{"formula": "wurtzite ZnO", "sg": "P63mc", "case": "Cu on Zn's site next to S on O's site, charge +2, spin 1/2, about C1 symmetry, nucleus: Cu with 2 O at 1.82 Å, 1 S at 2.18 Å and 2 Zn at 2.59 to 2.72 Å, part of the defect and with the most spin", "xc": "HSE", "remark": "transition-metal guests' couplings missed their lab check; the orbital term is left out, and may be large", "anisotropic part (A∥ − A_iso)/2 of the ⁶³Cu hyperfine interaction [MHz]": -211}
{"formula": "monoclinic HfO2", "case": "Cu_i–Si_Hf complex, charge 0, spin 1/2, about C1 symmetry, nucleus: Cu with 5 O at 2.02 to 2.23 Å, 1 Si at 2.16 Å and 2 Hf at 2.71 to 2.81 Å, part of the defect and with the most spin", "xc": "r2SCAN on HSE06 geometries", "remark": "transition-metal guests' couplings missed their lab check; the orbital term is left out, and may be large", "anisotropic part (A∥ − A_iso)/2 of the ⁶³Cu hyperfine interaction [MHz]": 161}